| Formula | Space group | Method | Result | expt. |
|---|---|---|---|---|
| Lu₂Mn₂O₇ | Fd3̄m | r2SCAN+U | volumetric mass density 8.04 g/cm3; energy above the convex hull of competing phases -66 meV per atom | - |
| CaSbF₅ | Pbcm | r²SCAN | volumetric mass density 4.41 g/cm3; energy above the convex hull of competing phases 12 meV per atom; cohesive energy 4.51 eV atom⁻¹ | - |
| CrSi2-type tantalum digermanide | - | r²SCAN | volumetric mass density 11.26 g/cm3; cohesive energy 5.44 eV atom⁻¹; density of states at the Fermi level 0.39 per eV per atom | density 11.392 g/cm³ (CrSi2 type, X-ray density) |
| GaAl₂P₃ | Cc | r²SCAN | volumetric mass density 2.93 g/cm3; energy above the convex hull of competing phases 3 meV per atom; cohesive energy 4.03 eV atom⁻¹ | - |
| ordered Hf₀.₅Zr₁.₅C | P3̄m1 | r²SCAN | volumetric mass density 7.69 g/cm3; energy above the convex hull of competing phases 53 meV per atom; cohesive energy 7.14 eV atom⁻¹; density of states at the Fermi level 0.55 per eV per atom | - |
| Na₂AgP | Cmcm | r²SCAN | volumetric mass density 3.58 g/cm3; energy above the convex hull of competing phases -58 meV per atom; cohesive energy 2.53 eV atom⁻¹ | - |
| Sc₂NF | R3̄m | r²SCAN | volumetric mass density 4.14 g/cm3; energy above the convex hull of competing phases 219 meV per atom; cohesive energy 5.73 eV atom⁻¹; density of states at the Fermi level 0.21 per eV per atom | - |
| Na₂MgSiO₄ | Pc | r²SCAN | volumetric mass density 2.68 g/cm3; energy above the convex hull of competing phases -9 meV per atom; cohesive energy 5.16 eV atom⁻¹ | - |
| hexagonal nickel antimonide | - | OFR2 | volumetric mass density 8.85 g/cm3; density of states at the Fermi level 0.48 per eV per atom | density 8.42 g/cm³ (breithauptite, natural mineral, minor Co and As) |
| Ba₃Sn₂ | P4₃2₁2 | r²SCAN | volumetric mass density 5.36 g/cm3; energy above the convex hull of competing phases -3 meV per atom; cohesive energy 3.31 eV atom⁻¹ | - |
| LiBH4 | Ama2 | r²SCAN | volumetric mass density 0.72 g/cm3; energy above the convex hull of competing phases 20 meV per atom; cohesive energy 3.20 eV atom⁻¹ | LiBH4 (Pnma): density 660 kg/m³ (298 K) |
| TlBa₂Cr₂F₁₁ | I4/mmm | r2SCAN+U | volumetric mass density 4.92 g/cm3; energy above the convex hull of competing phases 10 meV per atom | - |
| CaCrO(PO₄) | C2/c | r2SCAN+U | volumetric mass density 3.76 g/cm3; energy above the convex hull of competing phases 65 meV per atom | - |
| Nd2MgZnAs2O2 | P-4m2 | r2SCAN+rVV10 | volumetric mass density 6.19 g/cm3; energy above the convex hull of competing phases 96 meV per atom | - |
| BaGaH5 | Pmn21 | r²SCAN | volumetric mass density 3.59 g/cm3; energy above the convex hull of competing phases -4 meV per atom; cohesive energy 2.70 eV atom⁻¹ | - |
| Mn₂VAl | Fm3̄m | r²SCAN | volumetric mass density 5.62 g/cm3; energy above the convex hull of competing phases -32 meV per atom; cohesive energy 4.04 eV atom⁻¹; density of states at the Fermi level 0.42 per eV per atom | - |
| RaBiO₂Cl | Cmcm | r2SCAN+rVV10 | volumetric mass density 7.33 g/cm3; energy above the convex hull of competing phases -62 meV per atom; cohesive energy 4.49 eV atom⁻¹ | - |
| La₂TiN₃ | Immm | r²SCAN | volumetric mass density 6.43 g/cm3; energy above the convex hull of competing phases 115 meV per atom; cohesive energy 6.04 eV atom⁻¹ | - |
| LaMnN₂ | Pmmn | r²SCAN | volumetric mass density 6.80 g/cm3; energy above the convex hull of competing phases -40 meV per atom | - |
| In₂SnO₅ | Pnnm | r²SCAN | volumetric mass density 5.43 g/cm3; energy above the convex hull of competing phases 162 meV per atom; cohesive energy 4.48 eV atom⁻¹ | - |
| zirconium silicate | I4₁/amd | r²SCAN | volumetric mass density 4.63 g/cm3; energy above the convex hull of competing phases -41 meV per atom; cohesive energy 7.02 eV atom⁻¹ | density 4.7 g/cm³ (zircon, 298 K) |
| TeSe₃O₉ | Cc | r²SCAN | volumetric mass density 4.37 g/cm3; energy above the convex hull of competing phases 96 meV per atom; cohesive energy 3.40 eV atom⁻¹ | - |
| CuCd₂AlSe₄ | Cm | r²SCAN | volumetric mass density 5.22 g/cm3; energy above the convex hull of competing phases 60 meV per atom; cohesive energy 3.17 eV atom⁻¹ | - |
| ErPSe4 | P-1 | r²SCAN | volumetric mass density 5.04 g/cm3; energy above the convex hull of competing phases -34 meV per atom | - |
| Al₂Te₂Se | Imm2 | r2SCAN+rVV10 | volumetric mass density 4.33 g/cm3; energy above the convex hull of competing phases 22 meV per atom; cohesive energy 3.71 eV atom⁻¹ | - |
| wurtzite MgSe | P63mc | r²SCAN | volumetric mass density 3.26 g/cm3; energy above the convex hull of competing phases -728 meV per atom; cohesive energy 3.59 eV atom⁻¹ | MgSe (phase not stated): density 4.21 g/cm³, cohesive energy 662 kJ/mol (heats of formation) |
| YRh₂Si₂ | I4/mmm | r²SCAN | volumetric mass density 7.17 g/cm3; energy above the convex hull of competing phases -101 meV per atom; cohesive energy 6.06 eV atom⁻¹; density of states at the Fermi level 0.44 per eV per atom | - |
| Sr₃AlN₃ | P6₃/m | r²SCAN | volumetric mass density 4.10 g/cm3; energy above the convex hull of competing phases 49 meV per atom; cohesive energy 4.31 eV atom⁻¹ | - |
| magnesium hafnate | R3c | r²SCAN | volumetric mass density 7.33 g/cm3; energy above the convex hull of competing phases 32 meV per atom; cohesive energy 6.76 eV atom⁻¹ | - |
| CsLu2Cu3Se5 | Cmcm | r2SCAN+rVV10 | volumetric mass density 7.14 g/cm3; energy above the convex hull of competing phases 6 meV per atom; cohesive energy 4.53 eV atom⁻¹ | - |
| ZrRhBi | F4̄3m | r²SCAN | volumetric mass density 10.19 g/cm3; energy above the convex hull of competing phases -235 meV per atom; cohesive energy 5.31 eV atom⁻¹ | - |
| RhSn | Pnma | r²SCAN | volumetric mass density 9.81 g/cm3; energy above the convex hull of competing phases -58 meV per atom; cohesive energy 4.84 eV atom⁻¹; density of states at the Fermi level 0.39 per eV per atom | - |